FeCo2Ni [P4/mmm] | PBEsol+SOC | net magnetic moment μ: 1.60 μB/atom
Ba6ScPbO2 [P4/mmm], P4/mmm chemical order, 67% hetero-pairs | PET-OMat-S (machine-learned potential) | cell volume per atom: 35.1 Å³ per atom